r2SCAN+rVV10 gives a surface Mo atom (bonded to 10 Mo, and to Si of the adsorbate; level with the adsorbate-free surface's top heavy atom; one of 2 alike) beside reacted SiCl4 (split into ClSi (on Mo) and 3 × Cl (on Mo)) on clean Mo(110) (surface concentration Γ = 0.89 nm⁻²) (remark: other products may be lower) a shortest Mo–Mo bond length of 2.63 Å, a longest Mo–Mo bond of 3.22 Å and an interatomic distance of the Mo-Si bond (substrate to adsorbate) of 2.45 Å.
HSE06 predicts that interstitial Co inside the layer in free-standing monolayer 2H-WSe2 (remark: the same atoms are lower as another defect; such sites, shapes and spins missed their lab check) has a separation between the Co atom and its closest neighbour, W, for q = +1 of 2.26 Å, a Bader charge of the Co atom in charge state +1 of 0.10 e, a net spin polarization N_↑ − N_↓ in the 0 charge state of 1 μ_B, a separation between the Co atom and its closest neighbour, Se, for q = 0 of 2.24 Å, a Bader charge of the Co atom in charge state 0 of -0.04 e and a net spin polarization N_↑ − N_↓ in the -1 charge state of 0.0 μ_B.
rev-vdW-DF2 gives Al(CH3)3 adsorbed on Al/Ni-terminated NiAl(110) precovered with 1.2 iPr-amd per nm² (1.64 nm² cell, iPr-amd: N,N'-diisopropylacetamidinate) (remark: this method missed its lab check on clean surfaces) an adsorption energy ΔE_ads (exothermic negative) of -0.52 eV.
LAK on r2SCAN geometries gives an O atom (bonded to 2 In, 1 Ga and 1 Zn; to 2 In and 1 Ga without the defect; 3.60 Å from the defect) at interstitial H (charge +1; as a hydroxyl; nearest metals Zn at 2.4 Å, In at 2.6 Å, Ga at 2.6 Å, In at 2.7 Å and In at 2.8 Å) in non-crystalline In–Ga–Zn oxide with [In]:[Ga]:[Zn] = 10:1:1 (remark: such values missed their lab check; a learned potential made the glass; the sign means little, as η is near 1) an oxygen-17 quadrupolar coupling C_Q of -3.35 MHz.